[r²SCAN+rVV10] bare m-ZrO2(001) + 11.2 HBr(ads)/nm² in a rearranged geometry, 1.07 nm^2 surface supercell (remark: a rebuilt layer, which a real surface needn't reach; from a provisional projection): mean Br-Zr ICOHP (added Br bonded to 1 Zr) = -4.13 eV, mean Br-Zr bond order ICOBI (added Br bonded to 1 Zr) = 0.89